Simulation summary

When Mn/Cu(111) (single adatom) is calculated with transition-state theory on PBEsol with r2SCAN+rVV10's prefactor (remark: the same calculation in r2SCAN+rVV10 missed its lab check on barriers; only a scale, as the barrier is under 3 kT), the Γ_hop per path in the easiest direction at 25 °C is 5e+11 s⁻¹, the Γ_hop per path in the easiest direction at 100 °C is 6.3e+11 s⁻¹, the Γ_hop per path in the easiest direction at 250 °C is 8.3e+11 s⁻¹ and the Γ_hop per path in the easiest direction at 400 °C is 9.6e+11 s⁻¹.
We ran transition-state theory on PBEsol with r2SCAN+rVV10's prefactor on a lone Ru adatom on the Ag-alloyed Mo(110) surface, with Ag in 25% of top-layer sites (remark: not checked against measurements; the adatom is metastable, as it's lower once it enters or rearranges the surface; the added element's arrangement is assumed) and found that its Γ_hop per path in the easiest direction at 25 °C is 3e-18 s⁻¹, its Γ_hop per path in the easiest direction at 100 °C is 3.3e-12 s⁻¹, its Γ_hop per path in the easiest direction at 250 °C is 2.5e-05 s⁻¹ and its Γ_hop per path in the easiest direction at 400 °C is 0.17 s⁻¹.
When a lone Ru adatom on the Cu-alloyed Ta(110) surface, with Cu in 25% of top-layer sites is calculated with transition-state theory on r2SCAN+rVV10 (remark: not checked against measurements; the added element's arrangement is assumed), the Γ_hop per path in the easiest direction at 25 °C is 1.1e-06 s⁻¹, the Γ_hop per path in the easiest direction at 100 °C is 0.0056 s⁻¹, the Γ_hop per path in the easiest direction at 250 °C is 96 s⁻¹ and the Γ_hop per path in the easiest direction at 400 °C is 21000 s⁻¹.
When a single Cu adatom on TiN(111), with a full layer of O in the places of the next N, and H on one O in three is calculated with transition-state theory on r2SCAN+rVV10 (remark: this method missed its lab check on barriers; the adatom is only metastable, as it can react with the surface; an idealized termination), the Γ_hop per path in the easiest direction at 25 °C is 4.3e+10 s⁻¹ and the Γ_hop per path in the easiest direction at 100 °C is 1.2e+11 s⁻¹.
When a single Mo adatom on Ru(0001) with Pt in a quarter of its top layer is calculated with transition-state theory on RPBE with r2SCAN+rVV10's prefactor (remark: not checked against measurements; the added element's arrangement is assumed), the Γ_hop per path in the easiest direction at 25 °C is 8.7e-07 s⁻¹, the Γ_hop per path in the easiest direction at 100 °C is 0.0044 s⁻¹, the Γ_hop per path in the easiest direction at 250 °C is 73 s⁻¹ and the Γ_hop per path in the easiest direction at 400 °C is 16000 s⁻¹.
When a lone Rh adatom on an Si-doped Rh(111) surface (1/4 of top-layer sites substituted) is calculated with transition-state theory on RPBE with PBEsol's prefactor (remark: not checked against measurements; the added element's arrangement is assumed), the Γ_hop per path in the easiest direction at 25 °C is 1.4e-05 s⁻¹, the Γ_hop per path in the easiest direction at 100 °C is 0.043 s⁻¹, the Γ_hop per path in the easiest direction at 250 °C is 400 s⁻¹ and the Γ_hop per path in the easiest direction at 400 °C is 64000 s⁻¹.
When Ru/Pd(111) (single adatom) is calculated with transition-state theory on r2SCAN+rVV10 with PBEsol's prefactor (remark: this method missed its lab check on barriers; the slab's magnetism may be an artefact), the Γ_hop per path in the easiest direction at 25 °C is 3.1e+10 s⁻¹ and the Γ_hop per path in the easiest direction at 100 °C is 7.5e+10 s⁻¹.
We ran transition-state theory on PBEsol with r2SCAN+rVV10's prefactor on C/W(110) (single adatom) (remark: the same calculation in r2SCAN+rVV10 missed its lab check on barriers) and found that its Γ_hop per path in the easiest direction at 25 °C is 8.8e-08 s⁻¹, its Γ_hop per path in the easiest direction at 100 °C is 0.00092 s⁻¹, its Γ_hop per path in the easiest direction at 250 °C is 35 s⁻¹ and its Γ_hop per path in the easiest direction at 400 °C is 12000 s⁻¹.